Compound; Space group; Case; Method; Remark; Average phonon-defect relaxation rate 1/τ at 2 THz, force-constant change only [ns⁻¹]; Average phonon-defect relaxation rate 1/τ at 3 THz, force-constant change only [ns⁻¹]; Average phonon-defect relaxation rate 1/τ at 4 THz, force-constant change only [ns⁻¹]; Average phonon-defect relaxation rate 1/τ at 6 THz, force-constant change only [ns⁻¹]; Average phonon-defect relaxation rate 1/τ at 8 THz, force-constant change only [ns⁻¹]; Average phonon-defect relaxation rate 1/τ at 12 THz, force-constant change only [ns⁻¹]
4H-SiC; P63mc; V on Si's site, 4H polytype, quasi-cubic (k) Si site, charge +1, no free-carrier scattering, 1e20 defects/cm³; r2SCAN + T-matrix and Boltzmann transport; "this method missed its lab check on dopants that give free carriers; the defect's scattering is probably a little low"; 0.13; 0.63; 2.0; 9.6; 43; 32